Computed values

## CuGa2PS2 (I-4m2), +1.5% uniaxial strain along [001]
LDA results
directional harmonic mean hole mass ⟨1/mh*⟩⁻¹: 0.233 m_e
strain energy Es: 1.099 meV/atom
σ (uniaxial, tension positive): 1.255 GPa